First-principles data

Formula, Symmetry, System, Functional, Result
(10-10) tantalum mononitride surface, "P-62m, No. 189", "outermost layer a half-occupied layer of TaN, subsurface Ta", DFT-r2SCAN, mean surface energy 3.30 J/m²; mean tensile surface stress averaged over directions 1.7 N/m
(1 1 1) B2 InLa surface, -, "outermost layer La, subsurface In and, on the other side, outermost layer In, subsurface La", DFT-r2SCAN, mean surface energy 0.95 J/m²; mean tensile surface stress averaged over directions 0.9 N/m
(1 0 0) FeHfSi surface, "Pnma, No. 62", "outermost layer Hf, subsurface Hf and, on the other side, outermost layer Fe, subsurface Si", DFT-r2SCAN, mean surface energy 2.76 J/m²; mean tensile surface stress averaged over directions 1.9 N/m
(0 0 1) Mo6AgTe6 surface, "C2/m, No. 12", "outermost layer Ag, subsurface Te and, on the other side, outermost layer Te, subsurface Te and Mo", r2SCAN+rVV10, mean surface energy 0.40 J/m²; mean tensile surface stress averaged over directions 0.0 N/m
(0001) Ir2Mg surface, "P63/mmc, No. 194", "outermost layer Ir, subsurface Mg and, on the other side, outermost layer Mg, subsurface 3 Ir", DFT-r2SCAN, mean surface energy 2.21 J/m²; mean tensile surface stress averaged over directions 1.7 N/m
(0001) BiSb3Te6 surface, "R3m, No. 160", "outermost layer Te, subsurface Sb, Te, Sb, Te, Te and Sb and, on the other side, outermost layer Te, subsurface Bi", r2SCAN+rVV10, mean surface energy 0.16 J/m²; cleavage energy 20.4 meV/Å²; mean tensile surface stress averaged over directions 0.2 N/m
(0 0 1) Co2Sc3Si4 surface, "C2/m, No. 12", "outermost layer Si, subsurface Sc and, on the other side, outermost layer Sc, subsurface Co", DFT-r2SCAN, mean surface energy 1.51 J/m²; mean tensile surface stress averaged over directions 1.8 N/m
(1 1 0) RuLa5Te2 surface, "Pbam, No. 55", "outermost layer Te, subsurface 2 La and, on the other side, outermost layer La, subsurface La and Te", r2SCAN+rVV10, mean surface energy 0.85 J/m²; mean tensile surface stress averaged over directions 0.7 N/m
(10-11) Al3NiZr2 surface, "R-3m, No. 166", "outermost layer NiAl2, subsurface Zr and, on the other side, outermost layer Zr, subsurface Al", DFT-r2SCAN, mean surface energy 1.88 J/m²; mean tensile surface stress averaged over directions 1.5 N/m
La3BiAsO, P21/m, "(001) surface, ending in O over La and, on the other side, ending in Bi over La", r2SCAN+rVV10, mean surface energy 0.75 J/m²; mean tensile surface stress averaged over directions 0.6 N/m
(1 1 1) AlTiAu2 surface, "Fm-3m, No. 225", "outermost layer Al, subsurface Au and, on the other side, outermost layer Au, subsurface Ti", DFT-r2SCAN, mean surface energy 1.29 J/m²; mean tensile surface stress averaged over directions 2.7 N/m
(0 0 1) ordered Ge0.3125Si0.6875 surface, "Cm, No. 8", "outermost layer a half-occupied layer of Ge, subsurface Ge and Ge and, on the other side, outermost layer a half-occupied layer of Ge, subsurface Si, Si, Ge, Si, Si, Si, Si, Si and Si", DFT-r2SCAN, mean surface energy 1.39 J/m²; empty surface states below conduction bottom 0.59 eV; mean tensile surface stress averaged over directions 1.5 N/m
Cu2HgSnTe2S2, C2, "(001) surface, ending in Hg over Te and, on the other side, ending in Te over Cu", r2SCAN+rVV10, mean surface energy 0.59 J/m²; mean tensile surface stress averaged over directions 1.1 N/m
Ni2ZrSb, P63/mmc, "(0001) surface, ending in Ni over Sb and, on the other side, ending in Zr over Ni", DFT-r2SCAN, mean surface energy 1.90 J/m²; mean tensile surface stress averaged over directions 0.2 N/m
(1 1 2) cristobalite-like germanium diselenide surface, "I-42d, No. 122", "outermost layer 1.5 Se (out of 2 Se), subsurface Ge and, on the other side, outermost layer 0.5 Se (out of 2 Se), subsurface Ge", r2SCAN+rVV10, mean surface energy 0.56 J/m²; filled surface states above valence top 0.23 eV; empty surface states below conduction bottom 0.21 eV; mean tensile surface stress averaged over directions 0.0 N/m
(0 0 1) SnIn3Pd4Ba2 surface, "P-4m2, No. 115", "outermost layer a half-occupied layer of Ba, subsurface In and, on the other side, outermost layer a half-occupied layer of Ba, subsurface Pd", DFT-r2SCAN, mean surface energy 0.85 J/m²; mean tensile surface stress averaged over directions 0.6 N/m